First-principles data

slab model of the orthorhombic Pca21 Hf0.5Zr0.5O2 (101) surface (free-standing, 8 cation layers), polarization along the c axis, alternating Hf/Zr layers, coverage of 3 NH3 per 37 Å² on each surface by r2SCAN+rVV10 (remark: not checked against measurements; it may have no barrier to the lower form; only metastable) -> bulk-referenced out-of-plane strain between cation planes 7 and 8 (labeled from the face with positive bound polarization charge) -3.4 %
slab model of the orthorhombic Pca21 HfO2 (011) surface (free-standing, 8 cation layers), polar along c, both faces bare by r2SCAN+rVV10 (remark: this method missed its lab check; it may have no barrier to the lower form; only metastable) -> bulk-referenced out-of-plane strain between cation planes 7 and 8 (labeled from the face with positive bound polarization charge) -17.9 %
a free-standing (101) film of 8 cation layers cut from polar orthorhombic (Pca21) ZrO2, polar axis c, with 3 H2O taken up on each face per 37 Å² cell by r2SCAN+rVV10 (remark: not checked against measurements; it may have no barrier to the lower form; only metastable) -> bulk-referenced out-of-plane strain between cation planes 7 and 8 (labeled from the face with positive bound polarization charge) 3.1 %